Computed values

- cubic rhodium silicide (RhSi) (#198), slip on (001) with slip vector [010], between atomic planes 1.43 Å apart: RPBE on r2SCAN geometries (remark: not checked against measurements) unstable stacking fault energy (relaxed only along the normal) 965 mJ/m²
- gas-phase reaction LaCl2I → LaCl2 + I: a collision-limit estimate on ωB97M-V//PBE0-D3(BJ) (remark: not checked against measurements) log10 of an upper bound on the high-pressure rate constant in s⁻¹ (200 °C) -25.4, log10 of an upper bound on the high-pressure rate constant in s⁻¹ (300 °C) -18.1, log10 of an upper bound on the high-pressure rate constant in s⁻¹ (400 °C) -13.0
- a 4-layer stack of MoSe2 in AbA CaC AbA BcB stacking, sites lettered from the bottom, anions in capitals: optB86b-vdW (remark: not checked against measurements) valence band maximum relative to the vacuum above -5.265 eV, conduction band minimum relative to the vacuum above -4.299 eV
- tetragonal titanium aluminide (TiAl) (#123), N_i defect, most stable site, N next to 2 Al and 4 Ti, N taken from N2 gas: RPBE on rescaled r2SCAN geometries (remark: not checked against measurements; run without spin, though r2SCAN would give the crystal moments) solution energy (without zero-point energy) -1.68 eV, solution energy (with zero-point energy from r2SCAN) -1.66 eV
- substitutional In on one Si site 4.1 Å below the Si-terminated NbSi2(10-12) surface: rev-vdW-DF2 height of In above the clean surface's top atoms -4.05 Å, displacement of In from the lattice site 0.10 Å, distance from In to the nearest Si 2.67 Å, distance from In to the nearest Nb 2.75 Å, Bader charge of In -0.02 e, largest displacement of a host atom 0.24 Å
- 4H-silicon carbide (#186), Ge_Si–V_C, 4H polytype, charge +1, spin 1/2, on the hexagonal site of Si and the quasi-cubic site of C, about Cs symmetry, nucleus: C with 4 Si at 1.85 to 1.89 Å, 1.85 Å from the atom with the most spin, mean of 2 alike: DD-PBE0 on HSE06 geometries isotropic ¹³C hyperfine coupling a 14.5 MHz, axial ¹³C hyperfine coupling b (A∥ = a + 2b) 3.01 MHz, net spin on the atom (in its Voronoi cell) 0.030 electrons
- tetragonal polymorph of ZrO2 (P42/nmc) with 3.12% of its cation sites taken by Y and 3.12% by V, stress-free, one quasi-random Zr30YVO64 cell: r²SCAN (remark: not checked against measurements) mean optical permittivity 5.09
- wurtzite aluminum nitride, Ta_Al defect, neutral, 2 unpaired electrons, 1e20 defects/cm³: r2SCAN + T-matrix and Boltzmann transport (remark: this method missed its lab check; leaves out scattering by the defect's spin or reorientation) mean phonon-defect scattering rate from the force-constant change alone (2 THz) 0.51 ns⁻¹, mean phonon-defect scattering rate from the force-constant change alone (3 THz) 2.9 ns⁻¹, mean phonon-defect scattering rate from the force-constant change alone (4 THz) 11 ns⁻¹, mean phonon-defect scattering rate from the force-constant change alone (6 THz) 130 ns⁻¹, mean phonon-defect scattering rate from the force-constant change alone (8 THz) 95 ns⁻¹, mean phonon-defect scattering rate from the force-constant change alone (12 THz) 59 ns⁻¹
- MnP-type nickel monosilicide (#62), r2SCAN structure, axes b < a < c: GGA-PBEsol mean Fermi velocity 7.23 ×10⁵ m/s
- SiCl3 surface species on C54-TiSi2(131) with Si and Ti in the outermost layer (axis lengths a < b < c): r2SCAN+rVV10//rev-vdW-DF2 (remark: the same calculation in rev-vdW-DF2 missed its lab check; some starts fell apart, so it may be short-lived) formation energy (against HCl(g), SiH4(g) and H2(g)) -4.49 eV
- a-HfO2 functionalized with OH at 6.7 groups/nm², intact adsorbed CO, coverage 0.84 per nm²: r2SCAN on r2SCAN+rVV10 geometries (remark: one small patch, and a learned potential made the glass) shift of the vacuum level by the adsorbate (relative to the adsorbate-free surface) -0.07 eV
- SnO2 (tetragonal, P42/mnm) with 4.17% P occupancy of the Sn site (1.1×10²¹ cm⁻³), periodic array of neutral dopants, at the undoped r2SCAN lattice, no spin-orbit coupling: HSE06 on r2SCAN geometries (remark: this method missed its lab check) calculated change in the band gap (undoped host with as many electrons in jellium) -0.113 eV, rise of the absorption edge (undoped host with as many electrons in jellium) 1.437 eV, optical effective mass (undoped host with as many electrons in jellium) 0.377 m_e, unscreened plasma energy (undoped host with as many electrons in jellium) 2.05 eV